Computed values

* In1 O8 Sc1 Se2 (P$\bar{3}$m1): MS2 computed smallest valence-to-conduction band gap at the same k-point 3.043 eV
* As1 Cd1 Ge1 P1 (Pc): PET-OMAD-S (machine-learned potential) mean atomic volume 23.5 Å³/atom
* La1 P1 Rh1 Si1 (P4/nmm): hybrid DFT (HSE06) bulk elastic modulus 109 GPa
* As8 B2 Ga5 In1 (R3m): PET-OMat-S (machine-learned potential) bulk elastic modulus 66 GPa